First-principles data

| Formula | Symmetry | Method | Calculated Eg^dir [eV] |
|---|---|---|---|
| CsLiPdF6 | P312 | PBEsol | 2.325 |